## Li_Zn at the 180° domain wall parallel to (21-30) in hexagonal wurtzite ZnO, IDB* with kinks 2.5 u.c. apart, migration step = shift of the existing kinks, q = -1, A_wall = 89 Å² per defect
HSE06 on r2SCAN+rVV10 geometries results
remark: not checked against measurements; uncorrected for its images' field, which can attract the wall
barrier to the wall stepping through the defect in the more favorable direction: 0.449 eV
energy barrier for the domain wall to step through the defect in the harder direction: 0.449 eV
maximum cumulative energy rise as the domain wall passes the defect, easier direction: 0.548 eV
overall barrier to wall passage through the defect, higher-barrier direction: 0.580 eV